compound; symmetry; case; method; remark; result
baddeleyite (zirconium oxide); -; C substituting for O paired with Si substituting for Zr, charge -1, spin 1/2, on the O site with 4 Zr at a mean 2.21 Å, about C1 symmetry, nucleus: Zr with 6 O at 2.03 to 2.35 Å and 1 C at 2.35 Å, 2.35 Å from the atom with the most spin; DD-PBE0 on HSE06 geometries; this charge is never the stable one; "quadrupolar coupling constant of ⁹¹Zr -34.7 MHz; Voronoi spin population of the atom 0.022 electrons"
HfZrO₄ (hafnium zirconate); #7; Co substituting for Hf, polar orthorhombic phase, Hf and Zr in alternate (001) planes, charge -1, spin 2, about C1 symmetry, nucleus: Zr with 7 O at 2.00 to 2.29 Å, 3.54 Å from the atom with the most spin; r²SCAN on HSE06 geometries; "not checked against measurements; the sign means little, as η is near 1"; quadrupolar coupling constant of ⁹¹Zr -22.9 MHz